1. Ga₃AlO₆ [#2]: r2SCAN meta-GGA lattice thermal conductivity in its best direction at 300 K by the Boltzmann equation in r2SCAN 17.51 W/(m K)
2. Ca₂BiScO₆ [#14]: r2SCAN, from the elastic constants longitudinal sound speed of a polycrystal 6.75 km/s, shear sound speed of a polycrystal 3.80 km/s, Debye temperature from the elastic constants 537 K
3. thortveitite (Sc2Si2O7) [C2/m]: a photodiode's simulation (drift-diffusion, with HSE06's gap and AMSET on r2SCAN's bands) bandwidth-efficiency product 0.00 GHz, quantum efficiency at 193 nm 0.00 %
4. TlSbO₄ [#14]: r2SCAN meta-GGA lattice thermal conductivity in its best direction at 300 K by the Boltzmann equation in r2SCAN 8.62 W/(m K)
5. chalcopyrite BeSiAs₂: r2SCAN meta-GGA lattice thermal conductivity along a at 300 K by the Boltzmann equation in r2SCAN 122.68 W/(m K), lattice thermal conductivity along b at 300 K by the Boltzmann equation in r2SCAN 122.68 W/(m K), lattice thermal conductivity along c at 300 K by the Boltzmann equation in r2SCAN 124.49 W/(m K), free path beyond which half of the heat is carried at 300 K by the Boltzmann equation in r2SCAN 382.0 nm, mean lattice thermal conductivity with one isotope of each element at 300 K by the Boltzmann equation in r2SCAN 124.46 W/(m K), share of the heat-carrying phonons' scattering that is by four-phonon collisions at 300 K by the Boltzmann equation in r2SCAN 14.1 %
6. Cu2NiTeO6 [Ibca], temperature: 300: Boltzmann equation in r2SCAN+U (remark: without scattering by spins) mean lattice thermal conductivity in r2SCAN+U at 300 K 1.50 W/(m K), lattice thermal conductivity in its worst direction at 300 K by the Boltzmann equation in r2SCAN+U 1.51 W/(m K), ratio of the best direction's lattice thermal conductivity to the worst's at 300 K by the Boltzmann equation in r2SCAN+U 1.02
7. ZnBeTe2 [I-42d], temperature: 300, grain: 20: Boltzmann equation in r2SCAN+rVV10 mean lattice thermal conductivity at 300 K by the Boltzmann equation in r2SCAN 16.75 W/(m K), lattice thermal conductivity in its worst direction at 300 K by the Boltzmann equation in r2SCAN 15.88 W/(m K), ratio of the best direction's lattice thermal conductivity to the worst's at 300 K by the Boltzmann equation in r2SCAN 1.08, mean width of the phonons, as a share of their frequency, at 300 K by the Boltzmann equation in r2SCAN 0.51 %, share of the lattice thermal conductivity that is tunnelling between modes at 300 K by the Boltzmann equation in r2SCAN 0.86 %, mean lattice thermal conductivity in r2SCAN with dispersion forces at 300 K in grains of 20 nm 2.98 W/(m K)
8. Zr₂Cu₇ [#12]: r2SCAN meta-GGA formation energy -0.2 eV/atom
9. BeZnSi₂As₄ [#82]: G₀W₀@HSE06 with spin-orbit coupling inversion energy by G0W0 (negative if inverted) 2.03 eV, margin of the class by G0W0 2.03 eV
10. γ-TiCu [#129]: r2SCAN meta-GGA plasma energy in r2SCAN 4.32 eV, resistivity at 300 K of a square wire 8 nm wide in r2SCAN 27.5 μΩ cm, phonon-limited resistivity at 77 K by Ziman's formula in r2SCAN 2.31 μΩ cm, Drude lifetime of the electrons at 300 K in r2SCAN 14.1 fs, rise of the phonon-limited resistivity with temperature at 300 K in r2SCAN 0.380 % per K, ratio of the highest to the lowest resistivity by direction in r2SCAN 1.56
11. β-Si₃N₄: an optimally tuned hybrid (PBE-based) theoretical excess of the least direct gap over the band gap, by the optimally tuned hybrid 0.24 eV, tuned share of exact exchange at short range 30.9 %, spread of the Wannier function that it's tuned on 1.21 Å²
12. MgAg₆Sn [#187]: r2SCAN meta-GGA ratio of the second-greatest to the greatest of the three principal plasma energies 0.91, share of sunlight that a flat surface absorbs 19 %, transmittance of daylight through a film 10 nm thick 31 %, plasmonic quality −ε1/ε2 at 633 nm 1.42, reflectance at 633 nm 78 %, contrast of the reflectance between polarisations at 633 nm 3 points